First-principles data

## wurtzite GaN (P63mc), Cd on Ga's site, charge 0, spin 1/2, about Cs symmetry, nucleus: Cd with 4 N at 2.14 to 2.26 Å, part of the defect, 2.26 Å from the atom with the most spin
hybrid DFT (HSE06) results
remark: the isotropic part lacks core polarization
isotropic ¹¹¹Cd hyperfine coupling a: 421 MHz
axial ¹¹¹Cd hyperfine coupling b (A∥ = a + 2b): -47.5 MHz

## w-AlN, point defect $\mathrm{Cd_{Al}}$, charge 0, spin 1/2, about C3v symmetry, nucleus: Cd with 4 N at 2.12 to 2.26 Å, part of the defect, 2.26 Å from the atom with the most spin
PBEsol on HSE06 geometries results
remark: the isotropic part lacks core polarization
isotropic ¹¹¹Cd hyperfine coupling a: 133 MHz
axial ¹¹¹Cd hyperfine coupling b (A∥ = a + 2b): -49.3 MHz